DFT results

Compound	Space group	Case	Functional	Remark	Result	measured
CsVSe3	C2221	(110) surface, 6.5 Å film	HISS	-	electron affinity 4.09 eV	-
Sr3GaSb3	P21/c	Si substituting for Ga (site 1 of 2), 1 in 8	HSE06	-	calculated widest band gap in the vicinity of the Fermi level 0.722 eV; calculated HOMO-LUMO energy gap ΔE_HL 0.000 eV	-
SnSi₃	Cm	-	r2SCAN	-	ΔE_f 0.21 eV per atom	-
TaIr5	Cmmm	(100) surface, 5.8 Å film	HSE06	doubtful: it includes the strain energy of another functional's geometry	surface formation energy 3.66 J/m^2	-
ScZn₂Ga₂	I4/mmm	(1 0 0)-oriented surface, slab thickness = 7.8 Å	LDA	doubtful	near-Fermi-level density of states (DOS, window half-width ≈ 0.2 eV) 0.675 states/eV per atom	-
KNa₂Sb	Fm-3m	(1 1 0)-oriented surface, slab thickness = 13.6 Å	r2SCAN	-	surface formation energy 0.42 J/m^2	-
GaAl₃P₂As₂	Cmm2	neutral P-on-As antisite, 32-atom supercell	DD-r2SCANH	-	calculated widest band gap in the vicinity of the Fermi level 2.197 eV; calculated HOMO-LUMO energy gap ΔE_HL 2.197 eV	-
paramontroseite vanadium dioxide	-	(1 0 0)-oriented surface, slab thickness = 13.9 Å	r2SCAN	-	mean nearest-neighbour (NN) spacing 1.824 Å; film thickness (nucleus to nucleus) 13.44 Å; shortest nearest-neighbor distance 1.745 Å	-
In₃AlGa₂P₆	Cm	-	vdW-DF-C09	doubtful: it includes the strain energy of another functional's geometry	ΔE_f -0.29 eV per atom	-
MgAg2Cu	I4/mmm	(100) surface, 8.0 Å film	EAM (force field)	-	surface formation energy 0.89 J/m^2	-
V₂RhC	P6₃/mmc	neutral Rh-on-vanadium antisite, 32-atom supercell	r2SCAN+SOC	-	near-Fermi-level density of states (DOS, window half-width ≈ 0.4 eV) 0.696 states/eV per atom	-
Mg5ZnO6	R32	-	r2SCAN	-	cell length a 6.023 Å; lattice parameter c 12.66 Å	-
Sc₃Se₂S	Immm	(0 0 1)-oriented surface, slab thickness = 5.7 Å	PBEsol	-	work function Φ 3.20 eV	-
Rb2TaF2Br4	C2/m	Se substituting for Br (site 2 of 2), 1 in 16	PET-OMAD-S (machine-learned potential)	-	substitution energy 0.21 eV	-
Sc₃ZrN₄	Cmmm	neutral N vacancy (next to 4 Sc and 2 Zr), 32-atom cell, chemical potentials of the pure elements	BEEF-vdW	doubtful: it includes the strain energy of another functional's geometry	formation energy 3.91 eV	-
MgNbCo₂	P4/mmm	-	LDA	-	near-Fermi-level density of states (DOS, window half-width ≈ 0.2 eV) 1.026 states/eV per atom; mean Fermi velocity ⟨v_F⟩ 2.212 10⁵ m/s; highest spin magnetic moment among all atomic sites 0.019 Bohr magnetons	-
BaCuO₆I	P312	-	r2SCAN	-	highest spin magnetic moment among all atomic sites 1.008 Bohr magnetons	-
Ni₈Ge₃Si	Imm2	neutral Ni vacancy (site 2 of 5), 36-atom supercell	optB86b-vdW	-	near-Fermi-level density of states (DOS, window half-width ≈ 0.4 eV) 0.549 states/eV per atom	-
La₃Pt₂Cu₂Ge₄	Immm	neutral La vacancy (14-fold site), 33-atom supercell	r2SCAN	-	near-Fermi-level density of states (DOS, window half-width ≈ 0.4 eV) 0.580 states/eV per atom	-
TiSi₃O₈	Pmmm	neutral O vacancy (site 2 of 4), 36-atom cell, chemical potentials of the pure elements	MS-B86bl	doubtful: it includes the strain energy of another functional's geometry	formation energy 5.76 eV	-
Ge₂Si₂C	Imm2	(1 0 0)-oriented surface, slab thickness = 5.4 Å	PBEsol	-	surface formation energy 1.15 J/m^2	-
V (vanadium)	Im-3m	(0 0 1)-oriented surface, slab thickness = 7.4 Å	PBEsol	-	surface formation energy 2.67 J/m^2	V (bcc, Im-3m): mean surface energy 2.5 J/m²
WRuO₄	Cmmm	(1 0 0)-oriented surface, slab thickness = 10.2 Å	r2SCAN	-	calculated bandgap 0.00 eV	-
Zr₂TaS₆	-	neutral Zr vacancy in a sheet, 27-atom cell, chemical potentials of the pure elements	r2SCAN+SOC	doubtful: it includes the strain energy of another functional's geometry	formation energy 6.36 eV	-
CoNi5	P2/m	-	SOGGA	-	total magnetic moment per atom 0.82 μB per atom	-
IrCu	P4/nmm	-	HSE06	-	near-Fermi-level density of states (DOS, window half-width ≈ 0.2 eV) 0.418 states/eV per atom; mean Fermi velocity ⟨v_F⟩ 4.631 10⁵ m/s	-
YCo₂SiP	I4mm	-	PBEsol+DMFT	-	largest long-lived d-shell local moment in the paramagnetic state 0.234 Bohr magnetons; max. instantaneous d moment 1.371 Bohr magnetons	-
Sc₃IrO₆	R-3	neutral Ir vacancy (site 2 of 2), 40-atom supercell	HSE06	-	calculated widest band gap in the vicinity of the Fermi level 2.523 eV; calculated HOMO-LUMO energy gap ΔE_HL 1.528 eV; total spin moment per cell 1 Bohr magnetons; highest spin magnetic moment among all atomic sites 0.753 Bohr magnetons	-
LiAgPbMnCl₆	R3	-	PBEsol+SOC	-	total magnetic moment per atom 0.50 μB per atom	-
HfTaCN	R-3m	(11-20) surface, 7.9 Å film	PBEsol	-	surface formation energy 3.28 J/m^2	-
Ta	Im-3m	-	r2SCAN	-	near-Fermi-level density of states (DOS, window half-width ≈ 0.2 eV) 1.280 states/eV per atom; mean Fermi velocity ⟨v_F⟩ 6.123 10⁵ m/s	-
CaHSBr	P6₃mc	(11-20)-oriented surface, slab thickness = 4.3 Å	r2SCAN+SOC	-	ionisation energy 7.16 eV	-